First-principles data

Q: What does an independent-particle absorption spectrum with spin-orbit coupling (r2SCAN, with HSE06's shift) give for Te3 Y2 (Fddd) (gap: HSE06, wavelength: 589, thickness: 500)?
A: The calculated absorption onset offset E_onset − E_g including SOC is 1.01 eV, the index of refraction at λ = 589 nm with spin–orbit interaction is 3.78 and the SOC-included refractive-index anisotropy Δn at 589 nm is 0.020.

Q: What does an independent-particle absorption spectrum with spin-orbit coupling (r2SCAN, with HSE06's shift) give for LaCuOTe (P4/nmm) (gap: HSE06, wavelength: 589, thickness: 500)?
A: The calculated absorption onset offset E_onset − E_g including SOC is 0.28 eV, the index of refraction at λ = 589 nm with spin–orbit interaction is 3.02 and the SOC-included refractive-index anisotropy Δn at 589 nm is 0.159.